Computed values

amorphous SiO2 with 4.1 OH/nm², reaction O-H* + MoO2Cl2 → O-MoO2Cl* + HCl at a full inhibitor layer of trimethoxy(phenyl)silane (bound by SiPh(OMe)3 + H* → SiC8H11O2* + CH4O; 2.1 per nm²), 1.45 nm² cell, gas at 10 Pa by transition-state theory on ωB97M-V//r2SCAN+rVV10 (remark: not checked against measurements; one patch of a glass that a learned potential made; the slab has a lower form; with estimated vibrations) -> Arrhenius activation energy E_a with the adsorbed state as initial state, T = 400 °C 0.57 eV, base-10 logarithm of the unimolecular rate constant from the adsorbed state in s⁻¹ at 400 °C 8.9, log10 of the back-reaction rate constant in s⁻¹ at 400 °C 10.3, base-10 logarithm of the reactive sticking coefficient, 400 °C -3.1
amorphous Al2O3 slab terminated by 7.2 F per nm², reaction [C6H7N]* + MoO2Cl2 → [C6H7N]·MoO2Cl2 at a full inhibitor layer of aniline (bound by aniline → aniline*; 0.9 per nm²), 1.11 nm² cell, gas at 10 Pa by transition-state theory on r2SCAN+rVV10 (remark: not checked against measurements; one patch of a glass that a learned potential made; the slab has a lower form; with estimated vibrations) -> Arrhenius activation energy E_a with the adsorbed state as initial state, T = 400 °C 1.51 eV, log10 of the pre-exponential factor for the reaction from the adsorbed state in s⁻¹ at 400 °C 13.2, base-10 logarithm of the unimolecular rate constant from the adsorbed state in s⁻¹ at 400 °C 1.9, log10 of the back-reaction rate constant in s⁻¹ at 400 °C 12.7, Arrhenius desorption energy E_des of the gaseous product, T = 400 °C 0.92 eV, log10 of the attempt frequency for desorption of the volatile product in s⁻¹ at 400 °C 18.3
clean (111) facet of Cu, reaction HfCl4 → HfCl3* + Cl* at a full inhibitor layer of pivalic acid (bound by tBuCOOH → C5H9O2* + ½ H2; 3.4 per nm²), less one molecule per cell,, 1.48 nm² cell, gas at 10 Pa by transition-state theory on r2SCAN+rVV10 (remark: not checked against measurements; the inhibitors move aside, over an unknown barrier; with estimated vibrations) -> Arrhenius activation energy E_a with the adsorbed state as initial state, T = 250 °C 0.44 eV, log10 of the pre-exponential factor for the reaction from the adsorbed state in s⁻¹ at 250 °C 13.1, base-10 logarithm of the unimolecular rate constant from the adsorbed state in s⁻¹ at 250 °C 8.9, log10 of the back-reaction rate constant in s⁻¹ at 250 °C 8.7, log10 of forward reaction events per site per second at 250 °C, disregarding the reverse reaction 4.1
bare W(110), reaction Hf(MeCp)2Me(OMe) → C14H19HfO* + H* (by C-H scission; Hf(MeCp)2Me(OMe) = methoxo(methyl)bis(methylcyclopentadienyl)hafnium) at a full inhibitor layer of bis(dimethylamino)dimethylsilane (bound by SiMe2(NMe2)2 → SiC4H12N* + C2H6N*; 1.3 per nm²), 1.48 nm² cell, gas at 10 Pa by transition-state theory on optB88-vdW//r2SCAN+rVV10 (remark: not checked against measurements; the inhibitors move aside, over an unknown barrier; with estimated vibrations) -> Arrhenius activation energy E_a with the adsorbed state as initial state, T = 250 °C 1.14 eV, base-10 logarithm of the unimolecular rate constant from the adsorbed state in s⁻¹ at 250 °C -0.3, log10 of the back-reaction rate constant in s⁻¹ at 250 °C 4.5, base-10 logarithm of the reactive sticking coefficient, 250 °C -10.9
native oxide of tungsten, modeled as amorphous WO3 with 4.1 OH per nm², reaction O-H* + Hf(NMe2)4 → O-Hf(NMe2)3* + HNMe2 (Hf(NMe2)4 = tetrakis(dimethylamido)hafnium) at a full inhibitor layer of (dimethylamino)trimethylsilane (bound by SiMe3(NMe2) + H* → SiC3H9* + C2H7N; 2.7 per nm²), less one molecule per cell,, 1.46 nm² cell, gas at 10 Pa by transition-state theory on HSE06-D3(BJ)//r2SCAN+rVV10 (remark: not checked against measurements; from a constrained structure, not a true saddle; its electronic state is in doubt; may be too low, as electrons probably enter the slab's coarsely sampled conduction band; one patch of a glass that a learned potential made; the top may be a constrained point on the way into the layer; with estimated vibrations) -> Arrhenius activation energy E_a with the adsorbed state as initial state, T = 250 °C 1.80 eV, base-10 logarithm of the unimolecular rate constant from the adsorbed state in s⁻¹ at 250 °C -7.7, log10 of the back-reaction rate constant in s⁻¹ at 250 °C 3.6, base-10 logarithm of the reactive sticking coefficient, 250 °C -19.5
amorphous HfO2 with 6.7 OH per nm², reaction O-H* + Hf(OtBu)4 → O-Hf(OtBu)3* + tBuOH (Hf(OtBu)4 = tetrakis(tert-butoxo)hafnium) at a full inhibitor layer of trimethoxy(propyl)silane (bound by Si(nPr)(OMe)3 + H* → SiC5H13O2* + CH4O; 2.5 per nm²), less one molecule per cell,, 1.19 nm² cell, gas at 10 Pa by transition-state theory on ωB97M-V//r2SCAN+rVV10 (remark: not checked against measurements; crowded by its periodic images; from a constrained structure, not a true saddle; one patch of a glass that a learned potential made; the top may be a constrained point on the way into the layer; with estimated vibrations) -> Arrhenius activation energy E_a with the adsorbed state as initial state, T = 250 °C 0.93 eV, base-10 logarithm of the unimolecular rate constant from the adsorbed state in s⁻¹ at 250 °C -0.2
bare Co(0001), reaction Mo(MeCp)(CO)2(NO) → O* + C8H7MoNO2* (Mo(MeCp)(CO)2(NO) = dicarbonyl(methylcyclopentadienyl)(nitrosyl)molybdenum), 0.84 nm² cell, gas at 10 Pa by transition-state theory on optB88-vdW//r2SCAN+rVV10 (remark: r2SCAN+rVV10 missed its lab check on sticking probabilities; other bonds change too; with estimated vibrations) -> Arrhenius activation energy E_a with the adsorbed state as initial state, T = 250 °C 0.55 eV, base-10 logarithm of the unimolecular rate constant from the adsorbed state in s⁻¹ at 250 °C 7.8, log10 of the back-reaction rate constant in s⁻¹ at 250 °C -13.6, base-10 logarithm of the reactive sticking coefficient, 250 °C 0.0
clean (100) surface of TiN, reaction RuO4 → RuO3* + O* at a full inhibitor layer of acetylacetone (enol) (bound by Hacac → C5H7O2* + ½ H2; 3.4 per nm²), 1.78 nm² cell, gas at 10 Pa by transition-state theory on r2SCAN+rVV10 (remark: not checked against measurements; each molecule is taken to wait as the bound ion; from a constrained structure, not a true saddle; its electronic state is in doubt; the adsorbed precursor is ionized, so this holds only at about one per cell; the rate leaves out the wait in a deeper state, so may be far too fast; the top may be a constrained point on the way into the layer; with estimated vibrations) -> Arrhenius activation energy E_a with the adsorbed state as initial state, T = 250 °C 0.81 eV, log10 of the pre-exponential factor for the reaction from the adsorbed state in s⁻¹ at 250 °C 12.1, base-10 logarithm of the unimolecular rate constant from the adsorbed state in s⁻¹ at 250 °C 4.3
amorphous TiO2 with 4.1 OH/nm², reaction O-H* + Hf(NMe2)4 → O-Hf(NMe2)3* + HNMe2 (Hf(NMe2)4 = tetrakis(dimethylamido)hafnium) at a full inhibitor layer of 3-hexyne (bound by hexyne + H* → C6H11*; 2.7 per nm²), 1.46 nm² cell, gas at 10 Pa by transition-state theory on HSE06-D3(BJ)//r2SCAN+rVV10 (remark: not checked against measurements; an unconfirmed saddle; one patch of a glass that a learned potential made; with estimated vibrations) -> Arrhenius activation energy E_a with the adsorbed state as initial state, T = 250 °C 1.01 eV, base-10 logarithm of the unimolecular rate constant from the adsorbed state in s⁻¹ at 250 °C -1.1, base-10 logarithm of the reactive sticking coefficient, 250 °C -14.7
clean (0001) facet of Ru, reaction HfCpCl3 → C5H4Cl3Hf* + H* (by C-H scission; HfCpCl3 = trichloro(cyclopentadienyl)hafnium), 1.01 nm² cell, gas at 10 Pa by transition-state theory on rev-vdW-DF2//r2SCAN+rVV10 (remark: this method missed its lab check on sticking probabilities; the adsorbed molecule has a nearly broken bond) -> Arrhenius activation energy E_a with the adsorbed state as initial state, T = 250 °C 0.99 eV, base-10 logarithm of the unimolecular rate constant from the adsorbed state in s⁻¹ at 250 °C 3.5
clean (110) facet of Mo, reaction Ru(tmm)(CO)3 → Ru(tmm)(CO)2* + CO* (Ru(tmm)(CO)3 = tricarbonyl(trimethylenemethane)ruthenium) at a full inhibitor layer of acetylacetone (enol) (bound by Hacac → C5H7O2* + ½ H2; 3.3 per nm²), 1.54 nm² cell, gas at 10 Pa by transition-state theory on rev-vdW-DF2//r2SCAN+rVV10 (remark: not checked against measurements; a higher saddle may lie on the way; an unconfirmed saddle; with estimated vibrations) -> Arrhenius activation energy E_a with the adsorbed state as initial state, T = 250 °C 2.78 eV, base-10 logarithm of the unimolecular rate constant from the adsorbed state in s⁻¹ at 250 °C -15.9, log10 of the back-reaction rate constant in s⁻¹ at 250 °C -6.7, base-10 logarithm of the reactive sticking coefficient, 250 °C -30.3
clean p(2×2)-reconstructed Si(100) surface with asymmetric dimers, reaction Ge2H6 → GeH2(GeH3)* + H*, 1.18 nm² cell, gas at 10 Pa by transition-state theory on HSE06-D3(BJ)//r2SCAN+rVV10 (remark: r2SCAN+rVV10 missed its lab check on sticking probabilities; a lower path may exist; with estimated vibrations) -> Arrhenius activation energy E_a with the adsorbed state as initial state, T = 250 °C 0.35 eV, base-10 logarithm of the unimolecular rate constant from the adsorbed state in s⁻¹ at 250 °C 10.7, log10 of the back-reaction rate constant in s⁻¹ at 250 °C -6.0, base-10 logarithm of the reactive sticking coefficient, 250 °C 0.0
amorphous Si3N4 with 4.3×10¹⁴ cm⁻² NH2 and 4.3×10¹⁴ cm⁻² NH, reaction N-H* + WCl5 → N-WCl4* + HCl at a full inhibitor layer of acetylacetone (enol) (bound by Hacac + NH2* → C5H7O2* + NH3; 3.4 per nm²), less one molecule per cell,, 1.16 nm² cell, gas at 10 Pa by transition-state theory on rev-vdW-DF2//r2SCAN+rVV10 (remark: not checked against measurements; from a constrained structure, not a true saddle; its edge-sharing tetrahedra may be unusually reactive; one patch of a glass that a learned potential made; the slab has a lower form; the true top may be higher; with estimated vibrations) -> Arrhenius activation energy E_a with the adsorbed state as initial state, T = 400 °C 2.13 eV, base-10 logarithm of the unimolecular rate constant from the adsorbed state in s⁻¹ at 400 °C -2.7, base-10 logarithm of the reactive sticking coefficient, 400 °C -9.5
Mo native oxide, modeled as a-MoO3 with 4.1 OH/nm², reaction O-H* + MoF6 → O-MoF5* + HF, 1.46 nm² cell, gas at 10 Pa by transition-state theory on optB88-vdW//r2SCAN+rVV10 (remark: r2SCAN+rVV10 missed its lab check on sticking probabilities; a higher saddle may lie on the way; an unconfirmed saddle; an upper limit; from a constrained structure, not a true saddle; one patch of a glass that a learned potential made) -> Arrhenius activation energy E_a with the adsorbed state as initial state, T = 250 °C 1.03 eV, base-10 logarithm of the unimolecular rate constant from the adsorbed state in s⁻¹ at 250 °C 3.5, base-10 logarithm of the reactive sticking coefficient, 250 °C -11.7
hydroxylated m-ZrO2(-111), bridging OH coverage 4.5 nm⁻², reaction O-H* + Hf(NMe2)4 → O-Hf(NMe2)3* + HNMe2 (Hf(NMe2)4 = tetrakis(dimethylamido)hafnium) at a full inhibitor layer of aniline (bound by aniline + OH* → C6H6N* + H2O; 2.3 per nm²), 1.33 nm² cell, gas at 10 Pa by transition-state theory on ωB97M-V//r2SCAN+rVV10 (remark: not checked against measurements; from a constrained structure, not a true saddle; the top may be a constrained point on the way into the layer; with estimated vibrations) -> Arrhenius activation energy E_a with the adsorbed state as initial state, T = 250 °C 0.54 eV, base-10 logarithm of the unimolecular rate constant from the adsorbed state in s⁻¹ at 250 °C 6.8, log10 of the back-reaction rate constant in s⁻¹ at 250 °C 6.6, base-10 logarithm of the reactive sticking coefficient, 250 °C -2.9